FeCo3 in P4/mmm, -1% biaxial strain in the (100) plane / PBE / electronic DOS in a window of about ±0.2 eV centered on the Fermi energy: 1.058 states/eV per atom / average Fermi velocity: 3.117 10⁵ m/s / spin polarisation in the vicinity of the Fermi level: -66.19 % / maximum site-projected spin moment: 2.569 Bohr magnetons / strain energy per atom: 3.028 meV per atom / mean biaxial stress (tension positive): -3.901 GPa
trigonal CrN4NbW2 in P3m1, trigonal, biaxially strained by +2% in the (0001) plane, cell otherwise fixed / r2SCAN / mean nearest-neighbour (NN) spacing: 2.156 Å / shortest W nearest-neighbour distance: 2.139 Å / maximum distance from W to its first-shell neighbors: 2.294 Å
rhombohedral InO3Sc in R3c, rhombohedral / r2SCAN / theoretical band gap: 3.51 eV
tetragonal BiCl2PrS2 in P4mm, tetragonal / PBEsol+D3 / maximum site-projected spin moment: 2.192 Bohr magnetons
CsRbSCl6 in P4/nmm / LDA / CBM effective mass: 0.56 m_0
CoFe in Pm-3m, -2% uniaxial strain along [111] / PBEsol / unit-cell parameter a: 2.787 Å / D_calc: 8.806 g/cm3 / mean nearest-neighbour (NN) spacing: 2.374 Å / shortest Co nearest-neighbour distance: 2.374 Å / maximum distance from Co to its first-shell neighbors: 2.427 Å / average lateral strain: 0.452 %; vs experiment: unstrained CoFe (wairauite, Pm-3m): a = 2.856 Å, density 8.23 g/cm³ (calculated from X-ray cell)
orthorhombic HfO4W in Pmn21, orthorhombic, (001) in-plane biaxial strain of +2.4% / PET-OMat-S (machine-learned potential) (remark: doubtful: it relaxed to a cell whose proportions differ from the given one's by over 8%) / strain energy per atom: 11.72 meV per atom / mean biaxial stress (tension positive): 6.253 GPa
trigonal PtS4V in P-3m1, trigonal / LDA / electronic DOS in a window of about ±0.2 eV centered on the Fermi energy: 0.387 states/eV per atom / spin polarisation in the vicinity of the Fermi level: 48.86 % / maximum site-projected spin moment: 1.005 Bohr magnetons
orthorhombic BaHfO6PbZr in Pmmm, orthorhombic / PBEsol (remark: doubtful) / reciprocal of the direction-averaged inverse hole effective mass: 0.556 m_0
monoclinic ordered In0.5Al1.5S3 in Cm, monoclinic / HSE06@PBE / theoretical minimum direct band gap: 2.424 eV
tetragonal F2HIn in P4/mmm, tetragonal, (001) in-plane biaxial strain of -1.5% / PET-OMAD-S (machine-learned potential) / strain energy per atom: 6.089 meV per atom / mean biaxial stress (tension positive): -4.118 GPa
cubic BiO6Pb2Ta in Fm-3m, cubic / PBE / reciprocal of the direction-averaged inverse hole effective mass: 0.336 m_0
In3Al3P2As4 in Cm, +0.8% biaxial strain in the (010) plane / PBEsol / unit-cell parameter a: 13.75 Å / cell length b: 4.082 Å / c: 11.71 Å / D_calc: 4.396 g/cm3 / mean nearest-neighbour (NN) spacing: 2.483 Å / shortest As nearest-neighbour distance: 2.458 Å
fcc Co / PW91 / bulk modulus K: 230 GPa; vs experiment: bulk modulus 187 GPa (fcc)
19H-CSi, biaxially strained by +2.25% in the (11-20) plane, cell otherwise fixed / r2SCAN / mean nearest-neighbour (NN) spacing: 1.904 Å / shortest C nearest-neighbour distance: 1.903 Å / maximum distance from C to its first-shell neighbors: 1.933 Å
Mo5Cr2 in Fmmm, +2% biaxial strain in the (001) plane, other dimensions held / revPBE / theoretical band gap: 0.00 eV
BP, sheet / PBE / EA: 4.22 eV
CdHgSeTe in I-4m2 / B3LYP (remark: doubtful: the run may have ended in a false, metastable or unconverged electronic or spin state) / theoretical minimum direct band gap: 0.377 eV
tetragonal AsGa4N2P in I-42m, tetragonal / PBEsol / volume per atom: 15.9 Å³ per atom
cubic Hf3N4 in I-43d, cubic / PBEsol / D_calc: 9.286 g/cm3 / mean nearest-neighbour (NN) spacing: 2.042 Å / unit-cell parameter a: 7.507 Å / average of the 4 shortest interatomic distances from the Hf site: 2.042 Å; vs experiment: Hf3N4 (cubic (c-Hf3N4), I-43d): density 13.06 g/cm³
cubic BiK2NbO6 in Fm-3m, cubic / HSE06@PBE / theoretical band gap: 1.81 eV
δ-WN in P-6m2, +1.6% uniaxial strain along [1-100] / PBE / average lateral strain: -0.382 %
tetragonal MoN2V in P4/mmm, tetragonal, in the unit cell of TiMoN2 / LDA / net magnetization: 0.00 μ_B/atom
rhombohedral ordered AlP0.2As0.8 in R3m, rhombohedral, (0001) in-plane biaxial strain of +1% / PBE / unit-cell parameter a: 4.061 Å / c: 49.00 Å / D_calc: 3.314 g/cm3 / mean nearest-neighbour (NN) spacing: 2.460 Å / shortest P nearest-neighbour distance: 2.389 Å / maximum distance from P to its first-shell neighbors: 2.453 Å
cubic H3La, [110] axis strained uniaxially by +1% / PBEsol (remark: without LO-TO splitting) / highest optical phonon frequency at Γ: 966 cm-1
Sc4O4TeSe in Cmmm / PBE (remark: doubtful) / reciprocal of the direction-averaged inverse hole effective mass: 0.460 m_0
orthorhombic O4TaTl in Cmc21, orthorhombic, (001) in-plane biaxial strain of -1.6% / PBE / maximum distance from Tl to its first-shell neighbors: 2.569 Å / strain along the (001) plane normal: 0.838 %
tetragonal Mo5W in P4/mmm, tetragonal, -2.4% [001] uniaxial strain, lateral dimensions fixed / PBEsol / theoretical band gap: 0.00 eV
tetragonal As2In6P3Sb in P-4m2, tetragonal, pressurized to 4 GPa / PBEsol / volume change: -5.797 %
orthorhombic ordered Ge0.875Si0.125 in Cmm2, orthorhombic, (001) in-plane biaxial strain of +2% / PBEsol / volume per atom: 23.2 Å³ per atom
rhombohedral AlAsBN in R3m, rhombohedral / HSE06 / theoretical minimum direct band gap: 1.452 eV
trigonal Co6Ga2GeMn3 in P-3m1, trigonal / MACE-MPA-0 (machine-learned potential) / lowest q = 0 optical phonon frequency ν_opt (minus sign if imaginary): 93.45 cm-1